DFT results

At the DFT (LDA) level, HfClI$_3$ in P6$_3$mc (remark: doubtful: it includes the strain energy of another functional's geometry) shows a formation energy from the elements of -1.32 eV/atom.